DFT results

[r2SCAN+SOC] HfAuPtZn (F-43m): volume = 16.8 Å³/atom